DFT results

Calculations on non-crystalline CoSi (melt-quenched, begun with parallel moments) with PBEsol (remark: a learned potential made the glass) yield a shortest distance from Co to the nearest Co of 2.33 Å, a shortest distance from Co to the nearest Si of 2.13 Å and a shortest distance from Si to the nearest Si of 2.32 Å.